Calculated properties

Task: estimate the GGA-PBEsol result for substitutional palladium (12-fold site) in chromium metal (Cr) (Pm-3n) (1 in 32).
Answer: substitution energy 0.43 eV

Q: What does LDA give for Pb substituting for As in CdAs2 (I4122) (1 in 16) (remark: doubtful: it includes the strain energy of another functional's geometry)?
A: The substitution energy is 1.20 eV.